DFT results

An O atom (bonded to 1 In and 2 Ga; 2.79 Å from the defect) at an O vacancy holding one H (charge +1; as H on metal; the missing O was bonded to 3 In and 1 Ga; nearest metals In at 1.9 Å, In at 2.5 Å, In at 2.6 Å, Ga at 2.7 Å and Zn at 3.0 Å) in amorphous indium gallium zinc oxide with an atomic ratio of In:Ga:Zn = 1:2:1 was studied in r²SCAN (remark: such values missed their lab check; a learned potential made the glass; includes a lasting rearrangement of the glass), where its NQCC C_Q for ¹⁷O equals 5.60 MHz and its asymmetry parameter η of the electric field gradient tensor equals 0.16.

Within GGA-PBEsol, randomly placed Si atoms on Ni sites in Ni2Si (space group Pnma) (3.1 per 100 lattice sites, or 5% of the Ni sites) is found to have an rms displacement u_rms of atoms from their lattice sites of 0.12 angstrom and a largest principal strain against the perfect crystal at equal volume (in any cell, uncertain by up to 2 points) of 1.2 %.